Computed values

PET-OMAD-S (machine-learned potential) gives BaSrCuGe (space group R3m) an elastic constant C11 of 64.65 GPa, an elastic constant C12 of 4.93 GPa, an elastic constant C13 of 0.11 GPa, an elastic constant C33 of 0.05 GPa and an elastic constant C44 of 0.00 GPa.
r²SCAN gives the (010) face of RhZn2Ga (space group P2_1/m) (4.1 Å thick) an electronic density of states near the Fermi level (within about 0.2 eV) of 0.640 states/eV per atom.
HSE12 gives a neutral S interstitial (S_i) in BaS (space group R-3m) (32-atom supercell at +0.8% (111) epitaxial strain) a computed width of the largest electronic gap close to EF of 3.132 eV and a computed occupied-unoccupied gap of 3.132 eV. When undoped BaS (rock salt, Fm-3m) is measured, the band gap is 3.78 eV (indirect).
HISS predicts that Ag5F6 (space group C2/m) has an electronic density of states near the Fermi level (within about 0.4 eV) of 0.275 states/eV per atom.
r²SCAN gives Hg3SSe2 (space group Cc) a mean atomic volume of 28.5 Å³/atom.
PET-MAD-S 1.6 (machine-learned potential) gives the (11-20) surface of GaAl3P3As (space group P3m1) (3.9 Å film) a surface energy σ of 0.70 J/m².
HSE gives the (001) face of Pd2Ni (space group C2/m) (11.6 Å thick) an electronic density of states near the Fermi level (within about 0.2 eV) of 0.291 states/eV per atom, a spin polarisation in the vicinity of the Fermi level of -29.97 % and a largest single-site spin moment (m_max) of 1.433 μB.
HSE gives a neutral Hf vacancy (V_Hf) (site 6 of 6) in Hf6Ta2C5N3 (space group Pm) (32-atom host supercell, chemical potentials taken from the elemental phases) (remark: doubtful: it includes the strain energy of another functional's geometry) an E_f of 6.49 eV.
PET-MAD-S 1.6 (machine-learned potential) gives VW3Rh8 (space group C2/m) an incompressibility of 224 GPa.
SG4 predicts that Ca2Pt4ZnSn3 (space group P-4m2) has an electronic density of states near the Fermi level (within about 0.4 eV) of 0.519 states/eV per atom.
WC predicts that Hf replacing Mg (Hf_Mg) in ilmenite-type MgSiO3 (sublattice concentration 1/14) has a total spin moment per cell of 2 μB.
LDA predicts that TaIr2RuSi2 (space group I4mm) (remark: doubtful: the average over energy may be far from the value at the Fermi level itself, and can even change the other way) has an electronic density of states near the Fermi level (within about 0.4 eV) of 0.298 states/eV per atom.
r²SCAN gives the (100) face of HfCuSiAs (space group P4/nmm) (5.4 Å thick) a workfunction of 4.74 eV.
HSE gives SnGeSi7C3 (space group Cm) (remark: doubtful: it includes the strain energy of another functional's geometry) a formation energy of 0.41 eV/atom.
GGA-PBEsol gives a neutral Cd vacancy (V_Cd) (site 2 of 5) in Cd5ZnSTe5 (space group Pmm2) (24-atom host supercell, chemical potentials taken from the elemental phases) an E_f of 2.46 eV.
HSE gives Ag substituting for Ni (next to 3 Al, 1 Cu, 3 Ni and 4 Ti) in Ti2Ni3CuAl2 (space group P3m1) (1 in 12) a substitution energy of 1.65 eV.
r²SCAN gives neutral H in an interstitial position (H_i) in Pu2O2S (space group P-3m1) (periodic cell with 30 atoms) a total spin moment per cell of 59 μB and a largest single-site spin moment (m_max) of 4.888 μB.
HSE gives the (010) face of Y2CrMnO6 (space group P2_1/c) (11.3 Å thick) (remark: not the ground state) an electron affinity of 3.35 eV.
HSE gives Se replacing S (Se_S) (next to 2 Hf and 1 Zr) in a sheet of ordered Hf0.75Zr0.25S2 (sublattice concentration 1/24) a computed width of the largest electronic gap close to EF of 2.001 eV and a computed occupied-unoccupied gap of 2.001 eV.
HSE12s predicts that AuIn2 (space group Fm-3m) has an electronic density of states near the Fermi level (within about 0.4 eV) of 0.279 states/eV per atom.
MS-B86bl predicts that In replacing Pd (In_Pd) in SrMgPdGe2 (space group I-4m2) (sublattice concentration 1/5) has an electronic density of states near the Fermi level (within about 0.4 eV) of 0.272 states/eV per atom.
r2SCAN+SOC gives Mo replacing Nb (Mo_Nb) in L10 NbIr (sublattice concentration 1/16) an electronic density of states near the Fermi level (within about 0.4 eV) of 0.762 states/eV per atom.
WC predicts that the (11-20) face of Co4NiCu2 (space group R3m) (4.9 Å thick) has a computed VBM–CBM gap of 0.00 eV.
r²SCAN gives a neutral Fe vacancy (site 2 of 4) in Fe15Si (space group Pm-3m) (32-atom cell, Fe-rich) an E_f of 1.83 eV.